- BaYNaTe3 (Cmcm), cell parameters taken from BaYAgTe3: BLYP calculated band gap Eg 1.20 eV
- K3TeO3F3 (R3), +1.5% (0001) biaxial strain: MS2 calculated band gap Eg 3.38 eV
- Eu2SnSeTe2 (Imm2): HSE06 calculated band gap Eg 1.12 eV
- UBiTe (P4/nmm), (001) plane strained biaxially by +3%, remaining dimensions unchanged: mBEEF calculated band gap Eg 0.00 eV
- MoCo2Ti (I4/mmm), at 5 GPa: r2SCAN calculated band gap Eg 0.00 eV
- AlH2Br (C2/m): TPSSh calculated band gap Eg 5.56 eV
- CoNi4Ag3 (P4mm), +3% (100) biaxial strain: PBEsol calculated band gap Eg 0.00 eV
- Co2Pt4AuCu (P4mm), -3% biaxial strain in the (110) plane: HSE06 calculated band gap Eg 0.00 eV